First-principles data

Task: estimate the r²SCAN+rVV10 result for neutral H in an interstitial position in MnV2ZrO6 (space group R3) (40-atom supercell).
Answer: net spin moment of the cell 3 μB and largest spin moment on one atom 4.247 μB

Q: What does DFT-LDA give for Cd on the Si site in pyrite-type SiN2 (site fraction 1/16)?
A: The net spin moment of the cell is 1.907 μB and the largest spin moment on one atom is 0.235 μB.

Q: What does N12 give for Cr substituting for Bi in Bi4Ge3O12 (space group I-43d) (1 in 8)?
A: The net spin moment of the cell is 3 μB and the largest spin moment on one atom is 2.734 μB.

Task: estimate the r²SCAN+D3(BJ)-ATM result for a neutral Ti vacancy (site 1 of 2) in ZrTi2GeO8 (space group Cmm2) (48-atom cell).
Answer: net spin moment of the cell 2 μB and largest spin moment on one atom 0.725 μB